Simulation summary

According to DFT-PBEsol, FeB in Pnma has a formation energy per atom of -0.45 eV/atom. As measured, it has a formation enthalpy of -71.1 kJ/mol (orthorhombic, 298.15 K).
According to AM05, the (001) surface of bcc Fe in Im-3m (8.4 Å film) has a magnetization M of 2.58 μB/atom.